Computed values

Task: estimate the r2SCAN result for MgTi3Ru4 (space group R-3m) (+2% biaxial (0001) strain at constant perpendicular cell length).
Answer: mean NN distance 2.616 Å, min. Ru–1NN distance 2.552 Å and largest Ru–ligand distance in the first coordination shell 3.089 Å